Calculated properties

At the r²SCAN level, LiZnAsO3 (P-1) shows a formation energy of -1.70 eV per atom.
At the r2SCAN+rVV10 level, CsTlSe (C2/m) shows a bulk modulus of 20 GPa.